formula; case; method; remark; result
Si(001) with an overlayer of Si4O5N2; "Si atom (bonded to 1 H at 1.62 Å, 2 O at 1.70 Å and 2 Si at 2.36 to 2.42 Å; bonded to the added H; 0.6 Å into the Si from the interface) at interstitial H (charge -1; 1.4 Å into the Si from the interface) in a stack"; HSE06 ΔSCF; "atoms' shifts narrowly missed their lab check; one small model of the interface; the frozen core made Si's shifts 12% too large in test molecules"; core-level Si 2p binding-energy shift (relative to the mean line inside the Si without the defect) 0.78 eV
SiO2 on (001)-oriented Si with 1.5% compressive biaxial strain applied; "Si atom (bonded to 4 Si at 2.31 to 2.34 Å; 4.4 Å from the defect's centre; 7.7 Å into the Si from the interface) at interstitial H (charge -1; 9.0 Å into the Si from the interface) in a stack"; r²SCAN ΔSCF on HSE06 geometries; "atoms' shifts narrowly missed their lab check; one small model of the interface; the frozen core made Si's shifts 12% too large in test molecules"; core-level Si 2p binding-energy shift (relative to the mean line inside the Si without the defect) -0.36 eV
HfO2/SiO2 (IL)/Si(001); "Si atom (bonded to 3 O at 1.62 to 1.67 Å and 1 Si at 2.51 Å; 1.4 Å from the defect's centre; 2.4 Å into the amorphous SiO2 from the Si/SiO2 interface at the channel's upper face) at an O vacancy (charge 0; 2.2 Å into the amorphous SiO2 from the Si/SiO2 interface at the channel's upper face) in a stack"; HSE06 ΔSCF; "atoms' shifts narrowly missed their lab check; one small model of the interface; the frozen core made Si's shifts 12% too large in test molecules"; core-level Si 2p binding-energy shift (relative to the same atom without the defect) -0.66 eV
nitrided SiO2 on the polar faces of 4H-SiC; "Si atom (bonded to 4 C at 1.88 to 1.91 Å; 4.7 Å from the defect's centre; 6.4 Å into the 4H-SiC from the interface at the C face (000-1) of 4H-SiC) at interstitial H (charge +1; 4.5 Å into the 4H-SiC from the interface at the Si face (0001) of 4H-SiC) in a stack"; r²SCAN ΔSCF on HSE06 geometries; "atoms' shifts narrowly missed their lab check; one small model of the interface; the frozen core made Si's shifts 12% too large in test molecules"; core-level Si 2p binding-energy shift (relative to the mean line inside the 4H-SiC without the defect) 0.33 eV